formula & symmetry & system & functional & remark & result \\
\hline
Ge$_{2}$Pt$_{3}$SiTi$_{3}$ & Imm2, No. 44 & neutral antisite Ge on the Ti sublattice (Ge$_{\mathrm{Ti}}$) (site 1 of 2), 36-atom cell & r2SCAN & - & mean outward NN displacement Δr around the defect -0.034 Å; maximum host-atom displacement 0.071 Å \\
ZrSi2 & C2/c & V substituting for Zr, 1 in 10 & SCAN+rVV10 & doubtful: it includes the strain energy of another functional's geometry & ΔE$_{sub}$ 1.95 eV \\